First-principles data

PBEsol ΔSCF on r²SCAN+rVV10 geometries gives an In atom (in C2H6In; bonded to 2 C, and to 2 O of the surface) of the adsorbed product of the step O-H* + InMe3 → O-InMe2* + CH4 on silanol-terminated SiO2 (α-cristobalite, (101) face) with 4.9 single ≡Si–OH sites per nm² (0.61 nm⁻² coverage) (remark: not checked against measurements; the product may have lower forms) an In 3d5/2 core-level shift vs. In bonded to 3 C in gas-phase TMIn of -0.10 eV.
HSE06 ΔSCF on r²SCAN+rVV10 geometries predicts that an In atom (bonded to 3 C, and to N of the surface) of intact adsorbed InMe3 on Si(100)-2×1 surface saturated with H–Si–Si–NH2 dimers, all oriented the same way within a row (0.85 nm⁻² coverage) (remark: not checked against measurements) has an In 3d5/2 core-level shift vs. In bonded to 3 C in gas-phase TMIn of -2.67 eV.
PBEsol ΔSCF on r²SCAN+rVV10 geometries gives a surface In atom (bonded to 4 O, and to Cl of the adsorbate; 1.4 Å below the adsorbate-free surface's top heavy atom) beside intact adsorbed InCl3 on amorphous InGaZnO4 with 6.9 OH per nm² (coverage 0.86 per nm²) (remark: its lab check passed, but had no case like this; one small patch, and a learned potential made the glass; the surface is metastable, as it has a lower form; partly dissociated, with a bond stretched by over 18%; a bond of the surface opens) a ΔEB(In 3d5/2) relative to the substrate line of 0.75 eV.
r²SCAN ΔSCF on r²SCAN+rVV10 geometries gives a surface In atom (bonded to 5 O, and to S of the adsorbate; 0.8 Å below the adsorbate-free surface's top heavy atom; one of 2 alike) beside reacted EtSH (split into C2H5S (on In) and H (on O)) on bare (111) surface of cubic bixbyite In2O3 (0.56 nm⁻² coverage) (remark: its lab check passed, but had no case like this; other products may be lower) a ΔEB(In 3d5/2) relative to the substrate line of 0.04 eV, an initial-state contribution to the In 3d5/2 core-level shift relative to the substrate peak of 0.01 eV and a screening component of the substrate-referenced indium 3d5/2 binding-energy shift of 0.03 eV.
PBEsol ΔSCF on r²SCAN+rVV10 geometries gives an In atom (bonded to 3 Ru of the surface) of reacted InCl3 (split into In (on Ru) and 3 × Cl (on Ru)) on (2×2)-O_hcp/Ru(0001) at θ_O = 0.25 (0.99 nm⁻² coverage) (remark: not checked against measurements; other products may be lower) an In 3d5/2 binding energy shift relative to In bonded to 3 Cl in gas-phase InCl3, with the work function of the adsorbate-free surface added of -3.94 eV.
r²SCAN ΔSCF on r²SCAN+rVV10 geometries gives a surface In atom (bonded to 3 P, and to F of the adsorbate; 0.3 Å below the adsorbate-free surface's top heavy atom) beside reacted F2 (split into F (on P) and F (on In)) on clean InP(110) slab (0.68 nm⁻² coverage) (remark: its lab check passed, but had no case like this; other products may be lower) a ΔEB(In 3d5/2) relative to the substrate line of -0.20 eV, an initial-state contribution to the In 3d5/2 core-level shift relative to the substrate peak of -0.61 eV and a screening component of the substrate-referenced indium 3d5/2 binding-energy shift of 0.41 eV.